Crystal; Space group; System; Theory; Result
TaSe2; Fmm2; (010) in-plane biaxial strain of -1%; r2SCAN-L; "density of states within about 0.2 eV of the Fermi energy 0.802 states/eV per atom; avg. Fermi velocity vF 2.589 10⁵ m/s"
V4W; I4/m; fixed WCr4 cell; r²SCAN; density of states within about 0.2 eV of the Fermi energy 1.148 states/eV per atom
Al4NiY2Si2; I4/mmm; -; WC; density of states within about 0.2 eV of the Fermi energy 0.352 states/eV per atom
Ta2PtNiCu2Al2; P-4m2; -; vdW-DF; density of states within about 0.2 eV of the Fermi energy 0.471 states/eV per atom